Simulation summary

* (101)-oriented In4PdY5 surface (#123), 10.3 Å film: r2SCAN mean nearest-neighbour distance 3.052 Å, vertical distance between the film's topmost and bottommost nuclei 9.844 Å, minimum distance between any two atoms 2.740 Å